DFT results

At the LAK ΔSCF on r2SCAN geometries level, a Zn atom (with a share of the trapped electrons; neighbours O at 1.92, 1.99 and 2.04 Å; nearest metal Zn at 2.47 Å; 1.81 Å from the defect) at an O vacancy with one H 2.7 Å away (charge -1; as H on metal; the missing O was bonded to 1 In and 2 Zn; the metals nearest to the vacant site are Zn at 1.2 Å, Zn at 1.8 Å, In at 2.3 Å, Ga at 2.9 Å and Ga at 2.9 Å) in InGaZnO4 with an amorphous structure (remark: not checked against measurements; a learned potential made the glass; metals trap two of the electrons, and in HSE06 such forms are almost never as stable as charge +1; without the cell's charged background, about 0.2 eV higher per unit of positive charge) shows a Zn 2p XPS binding energy shift vs. the mean over Zn atoms in the defect-free film of -0.43 eV.
At the LAK ΔSCF on r2SCAN geometries level, a Zn atom (with a share of the trapped electrons; neighbours O at 2.10, 2.13, 2.15 and 2.27 Å; nearest metal Ga at 2.61 Å; 1.92 Å from the defect) at an O vacancy (charge 0; the missing O was bonded to 2 Ga and 1 Zn; nearest metals Ga at 1.3 Å, Zn at 1.9 Å, Ga at 2.7 Å, Zn at 2.8 Å and In at 3.4 Å) in a-In–Ga–Zn–O with cation ratio In:Ga:Zn = 2:1:2 (remark: not checked against measurements; a learned potential made the glass; includes a lasting rearrangement of the glass) shows a Zn 2p XPS binding energy shift vs. the mean over Zn atoms in the defect-free film of -0.12 eV.
According to LAK ΔSCF on r2SCAN geometries, the nearest metal to an H on metal at interstitial H (charge -1) in a-In–Ga–Zn–O with cation ratio In:Ga:Zn = 1:3:2 (remark: not checked against measurements; a learned potential made the glass; without the cell's charged background, about 0.2 eV higher per unit of positive charge; some sites aren't minima in HSE06; some sites include a lasting rearrangement of the glass; most sites probably have a lower form) has a Zn 2p BE shift vs. the defect-free film's Zn mean (average of 14 Zn sites) of -0.07 eV, a lowest Zn 2p chemical shift from the mean zinc binding energy in the defect-free film (14 sites where the atom is zinc) of -0.47 eV, a maximum ΔE_B(Zn 2p) over 14 Zn-occupied sites, referenced to the mean for Zn in the defect-free film of 0.23 eV, a site-averaged zinc 2p core-electron binding energy shift (ΔCEBE) for the 11 sites bonded to 3 oxygen and 1 hydrogen atoms, relative to the zinc mean in the defect-free film of -0.02 eV and a site-averaged zinc 2p core-electron binding energy shift (ΔCEBE) for the 3 sites bonded to 4 oxygen and 1 hydrogen atoms, relative to the zinc mean in the defect-free film of -0.26 eV.
At the PBEsol ΔSCF on HSE06 geometries level, a Zn atom (bonded to 5 O at 1.89 to 2.25 Å; 3.0 Å from the defect's centre; 1.1 Å into the amorphous In3GaZn2O8 from the interface) at an O vacancy with added NH (charge +6; 0.7 Å into the amorphous In3GaZn2O8 from the interface) in a stack of a-HfO2-coated a-In3GaZn2O8 (remark: atoms' shifts narrowly missed their lab check; one small model of the interface; includes a wider rearrangement of the stack; atoms move off their sites; the passivant doesn't stay bonded at the defect; a lower structure may be missing) shows a zinc 2p binding energy minus its average over the interior of the amorphous In3GaZn2O8 lacking the defect of 1.17 eV, a zinc 2p chemical shift excluding final-state screening, referred to the average photoemission line inside the amorphous In3GaZn2O8 film without the defect of 1.17 eV and a final-state contribution to the Zn 2p core-level shift relative to the mean line inside defect-free amorphous In3GaZn2O8 of 0.00 eV.
At the LAK ΔSCF on r2SCAN geometries level, a Zn atom (neighbours O at 1.92, 1.96, 1.98 and 2.11 Å; nearest metal Ga at 2.69 Å; 3.39 Å from the defect) at interstitial H (charge +1; as a hydroxyl; nearest metals Ga at 2.5 Å, Zn at 2.6 Å, Ga at 3.2 Å, Zn at 3.3 Å and Ga at 3.3 Å) in amorphous Ga-Zn oxide (Ga:Zn = 2:1) (remark: not checked against measurements; a learned potential made the glass; includes a lasting rearrangement of the glass; without the cell's charged background, about 0.2 eV higher per unit of positive charge) shows a Zn 2p XPS binding energy shift vs. the mean over Zn atoms in the defect-free film of 0.06 eV.
According to LAK ΔSCF on r2SCAN geometries, a Zn atom (with a share of the trapped electrons; neighbours O at 2.00, 2.04 and 2.13 Å; nearest metal Ga at 2.60 Å; 1.6 Å from the defect) at an O vacancy (charge 0; the missing O was bonded to 1 Ga and 2 Zn; nearest metals Ga at 1.5 Å, Zn at 1.6 Å, Zn at 2.5 Å, Ga at 3.2 Å and Ga at 3.5 Å) in amorphous Ga-Zn oxide (Ga:Zn = 5:1) (remark: not checked against measurements; a learned potential made the glass) has a Zn 2p XPS binding energy shift vs. the mean over Zn atoms in the defect-free film of 0.02 eV.
At the LAK ΔSCF on r2SCAN geometries level, a Zn atom (neighbours O at 1.95, 1.97, 2.06 and 2.08 Å; nearest metal Ga at 3.05 Å; 3.1 Å from the defect) at an O vacancy (charge +2; the missing O was bonded to 1 In, 1 Ga and 1 Zn; nearest metals Ga at 2.0 Å, Zn at 2.3 Å, In at 2.8 Å, Ga at 3.1 Å and Zn at 3.1 Å) in a-In–Ga–Zn–O with cation ratio In:Ga:Zn = 1:4:1 (remark: not checked against measurements; a learned potential made the glass; includes a lasting rearrangement of the glass; without the cell's charged background, about 0.2 eV higher per unit of positive charge) shows a Zn 2p XPS binding energy shift vs. the mean over Zn atoms in the defect-free film of 0.49 eV.
At the LAK ΔSCF on r2SCAN geometries level, a Zn atom (neighbours O at 1.97, 1.98, 2.02 and 2.10 Å; nearest metal Zn at 2.95 Å; 2.08 Å from the defect) at an O vacancy (charge +2; the missing O was bonded to 2 In and 2 Zn; nearest metals Zn at 2.1 Å, In at 2.3 Å, Zn at 2.5 Å, In at 3.0 Å and In at 3.6 Å) in a-In-Zn-O (cation ratio In:Zn = 1:1) (remark: not checked against measurements; a learned potential made the glass; includes a lasting rearrangement of the glass; without the cell's charged background, about 0.2 eV higher per unit of positive charge) shows a Zn 2p XPS binding energy shift vs. the mean over Zn atoms in the defect-free film of 0.54 eV.
At the LAK ΔSCF on r2SCAN geometries level, a Zn atom (neighbours O at 1.94, 1.96, 2.01 and 2.10 Å; nearest metal Zn at 2.90 Å; 2.44 Å from the defect) at interstitial H (charge +1; as a hydroxyl; nearest metals Zn at 2.4 Å, Zn at 2.4 Å, In at 2.5 Å, In at 2.6 Å and In at 2.7 Å) in a-In–Ga–Zn–O with cation ratio In:Ga:Zn = 2:1:3 (remark: not checked against measurements; a learned potential made the glass; without the cell's charged background, about 0.2 eV higher per unit of positive charge) shows a Zn 2p XPS binding energy shift vs. the mean over Zn atoms in the defect-free film of 0.35 eV.
According to LAK ΔSCF on r2SCAN geometries, a Zn atom (neighbours O at 1.94, 1.95 and 2.13 Å; H at 1.64 Å; nearest metal Ga at 2.99 Å; 1.64 Å from the defect) at interstitial H (charge -1; as H on metal; nearest metals Zn at 1.6 Å, Zn at 1.6 Å, Ga at 2.7 Å, Ga at 3.0 Å and Ga at 3.4 Å) in amorphous Ga-Zn oxide (Ga:Zn = 1:1) (remark: not checked against measurements; a learned potential made the glass; usually not the lowest form at this charge; includes a lasting rearrangement of the glass; without the cell's charged background, about 0.2 eV higher per unit of positive charge) has a Zn 2p XPS binding energy shift vs. the mean over Zn atoms in the defect-free film of 0.23 eV.
According to LAK ΔSCF on r2SCAN geometries, a Zn atom (neighbours O at 1.94, 1.97, 1.98 and 2.05 Å; nearest metal Zn at 2.49 Å; 3.64 Å from the defect) at interstitial H (charge +1; as a hydroxyl; nearest metals In at 2.6 Å, In at 2.7 Å, In at 2.7 Å, Zn at 2.8 Å and In at 2.9 Å) in a-In-Zn-O (cation ratio In:Zn = 2:1) (remark: not checked against measurements; a learned potential made the glass; includes a lasting rearrangement of the glass; without the cell's charged background, about 0.2 eV higher per unit of positive charge) has a Zn 2p XPS binding energy shift vs. the mean over Zn atoms in the defect-free film of 0.47 eV.
According to r2SCAN ΔSCF, a Zn atom (neighbours O at 1.92, 2.00 and 2.05 Å; H at 1.69 Å; nearest metal Zn at 3.03 Å; 1.69 Å from the defect) at an O vacancy holding one H (charge +1; as H on metal; the missing O was bonded to 1 Ga and 3 Zn; nearest metals Zn at 1.8 Å, Zn at 1.8 Å, Zn at 2.2 Å, Ga at 2.7 Å and Zn at 3.3 Å) in a-In–Ga–Zn–O with cation ratio In:Ga:Zn = 1:1:2 (remark: not checked against measurements; a learned potential made the glass; without the cell's charged background, about 0.2 eV higher per unit of positive charge) has a Zn 2p XPS binding energy shift vs. the mean over Zn atoms in the defect-free film of 0.23 eV.
At the r2SCAN ΔSCF level, the arsenic–zinc complex (As_Ga–Zn_Ga) in zinc-blende gallium monoarsenide [F-43m, cubic] (charge -1, atom: Zn with 4 As at 2.43 to 2.46 Å, part of the defect) (remark: such values missed their lab check, which had only other elements; one k-point can split like atoms by about 0.3 eV) shows a Zn 2p core-level binding energy shift relative to substitutional Zn on the Ga site in charge state -1 of 0.08 eV, an initial-state component of the Zn 2p XPS chemical shift, referenced to zinc substituting for gallium in the -1 charge state of 0.10 eV and a final-state component of the Zn 2p CLS (vs. Zn_Ga with q = -1) of -0.02 eV.
At the HSE06 ΔSCF on r2SCAN geometries level, a Zn atom (with a share of the trapped electrons; neighbours O at 1.96, 2.02 and 2.06 Å; nearest metal Zn at 2.46 Å; 1.78 Å from the defect) at an O vacancy holding one H (charge -1; as H on metal; the missing O was bonded to 5 Zn; nearest metals Zn at 1.8 Å, Zn at 1.9 Å, Zn at 2.1 Å, Zn at 2.2 Å and Zn at 2.3 Å) in a-In-Zn-O (cation ratio In:Zn = 1:2) (remark: not checked against measurements; a learned potential made the glass; it may ionize in a larger cell; metals trap two of the electrons, and in HSE06 such forms are almost never as stable as charge +1; without the cell's charged background, about 0.2 eV higher per unit of positive charge) shows a Zn 2p XPS binding energy shift vs. the mean over Zn atoms in the defect-free film of -0.31 eV.
At the LAK ΔSCF on r2SCAN geometries level, a Zn atom (neighbours O at 1.98, 2.01, 2.04, 2.12 and 2.22 Å; nearest metal In at 3.06 Å) in amorphous In-Ga-Zn oxide (In:Ga:Zn = 3:2:1) (defect-free, quenched sample 6) (remark: not checked against measurements; a learned potential made the glass) shows a Zn 2p XPS binding energy shift vs. the mean over Zn atoms in the defect-free film of -0.48 eV.
According to r2SCAN ΔSCF, a Zn atom (with a share of the trapped electrons; neighbours O at 1.96 and 2.01 Å; nearest metal Zn at 2.45 Å; 1.54 Å from the defect) at an O vacancy with one H 3.9 Å away (charge -1; as H on metal; the missing O was bonded to 1 Ga and 3 Zn; the metals nearest to the vacant site are Zn at 1.5 Å, Zn at 1.6 Å, Zn at 1.8 Å, Zn at 2.0 Å and Zn at 3.3 Å) in a-Ga-Zn-O (cation ratio Ga:Zn = 1:2) (remark: not checked against measurements; a learned potential made the glass; metals trap two of the electrons, and in HSE06 such forms are almost never as stable as charge +1; without the cell's charged background, about 0.2 eV higher per unit of positive charge) has a Zn 2p XPS binding energy shift vs. the mean over Zn atoms in the defect-free film of 0.53 eV.
At the r2SCAN ΔSCF level, a Zn atom (neighbours O at 1.99, 1.99, 2.12 and 2.41 Å; H at 1.69 Å; nearest metal In at 2.97 Å; 1.69 Å from the defect) at interstitial H (charge -1; as H on metal; nearest metals Zn at 1.7 Å, Zn at 1.9 Å, In at 2.3 Å, Zn at 2.5 Å and Zn at 3.1 Å) in amorphous In-Ga-Zn oxide (In:Ga:Zn = 5:1:6) (remark: not checked against measurements; a learned potential made the glass; usually not the lowest form at this charge; includes a lasting rearrangement of the glass; without the cell's charged background, about 0.2 eV higher per unit of positive charge) shows a Zn 2p XPS binding energy shift vs. the mean over Zn atoms in the defect-free film of 0.09 eV.
According to LAK ΔSCF on r2SCAN geometries, a Zn atom (neighbours O at 1.86 and 1.92 Å; H at 1.67 and 2.10 Å; nearest metal Zn at 2.82 Å; 1.59 Å from the defect) at an O vacancy holding two H (charge 0; as two H on metals; the missing O was bonded to 1 Ga and 3 Zn; nearest metals Zn at 1.6 Å, Ga at 2.0 Å, Zn at 2.2 Å, Zn at 2.3 Å and Ga at 3.3 Å) in a-Ga-Zn-O (cation ratio Ga:Zn = 1:5) (remark: not checked against measurements; a learned potential made the glass) has a Zn 2p XPS binding energy shift vs. the mean over Zn atoms in the defect-free film of 0.64 eV.
According to HSE06 ΔSCF, a Zn atom (bonded to 4 O at 1.95 to 2.17 Å and 1 F at 2.11 Å; bonded to the added F; 4.0 Å into the amorphous InGaZnO4 from the interface) at Sn on Ga's site with added F (charge 0; 2.8 Å into the amorphous InGaZnO4 from the interface) in a stack of a-Al2O3-coated a-InGaZnO4 (remark: atoms' shifts narrowly missed their lab check; one small model of the interface; includes a wider rearrangement of the stack) has a Zn 2p CLS vs. the same atom with the defect absent of -0.24 eV.
At the r2SCAN ΔSCF level, a Zn atom (with a share of the trapped electrons; neighbours O at 2.03, 2.14, 2.21 and 2.49 Å; nearest metal Zn at 2.58 Å; 1.62 Å from the defect) at an O vacancy (charge 0; the missing O was bonded to 3 Zn; nearest metals Zn at 1.6 Å, Zn at 1.7 Å, Zn at 2.1 Å, Zn at 3.0 Å and Zn at 3.0 Å) in a-In–Ga–Zn–O with cation ratio In:Ga:Zn = 1:1:4 (remark: not checked against measurements; a learned potential made the glass) shows a Zn 2p XPS binding energy shift vs. the mean over Zn atoms in the defect-free film of -0.11 eV.
According to r2SCAN ΔSCF, a Zn atom (neighbours O at 1.88, 1.92 and 1.94 Å; H at 1.85 Å; nearest metal Ga at 2.88 Å; 1.85 Å from the defect) at an O vacancy holding one H (charge +1; as H on metal; the missing O was bonded to 1 In and 2 Zn; nearest metals Zn at 1.9 Å, Zn at 2.0 Å, In at 2.1 Å, In at 3.3 Å and Ga at 3.4 Å) in a-In–Ga–Zn–O with cation ratio In:Ga:Zn = 3:1:2 (remark: not checked against measurements; a learned potential made the glass; without the cell's charged background, about 0.2 eV higher per unit of positive charge) has a Zn 2p XPS binding energy shift vs. the mean over Zn atoms in the defect-free film of 0.40 eV.
According to HSE06 ΔSCF on r2SCAN geometries, a Zn atom (with a share of the trapped electrons; neighbours O at 1.96 and 2.02 Å; H at 1.84 Å; nearest metal Ga at 2.46 Å; 1.58 Å from the defect) at an O vacancy holding one H (charge -1; as H on metal; the missing O was bonded to 1 In, 2 Ga and 1 Zn; nearest metals Zn at 1.6 Å, Ga at 2.0 Å, Ga at 2.1 Å, In at 2.5 Å and Ga at 2.9 Å) in amorphous In-Ga-Zn oxide (In:Ga:Zn = 2:3:1) (remark: not checked against measurements; a learned potential made the glass; it may ionize in a larger cell; metals trap two of the electrons, and in HSE06 such forms are almost never as stable as charge +1; without the cell's charged background, about 0.2 eV higher per unit of positive charge) has a Zn 2p XPS binding energy shift vs. the mean over Zn atoms in the defect-free film of 0.20 eV.
According to HSE06 ΔSCF on r2SCAN geometries, C on N's site next to Zn on Al's site in wurtzite AlN [P63mc] (charge 0, atom: Zn with 3 N at 1.96 Å and 1 C at 2.24 Å, part of the defect) (remark: such values missed their lab check, which had only other elements; the ground state's spin is unsure) has a Zn 2p core-level binding energy shift relative to substitutional Zn on the Al site in charge state -1 of 1.43 eV.
At the PBEsol ΔSCF on HSE06 geometries level, a Zn atom (bonded to 4 O at 1.90 to 2.03 Å; 2.9 Å from the defect's centre; 5.3 Å into the amorphous InGaZn4O7 from the other interface) at interstitial H (charge +1; 6.9 Å into the amorphous InGaZn4O7 from the interface) in a stack of a-Al2O3-coated a-InGaZn4O7 (remark: atoms' shifts narrowly missed their lab check; one small model of the interface; atoms move off their sites) shows a zinc 2p binding energy minus its average over the interior of the amorphous InGaZn4O7 lacking the defect of 0.54 eV, a zinc 2p chemical shift excluding final-state screening, referred to the average photoemission line inside the amorphous InGaZn4O7 film without the defect of 0.61 eV and a final-state contribution to the Zn 2p core-level shift relative to the mean line inside defect-free amorphous InGaZn4O7 of -0.07 eV.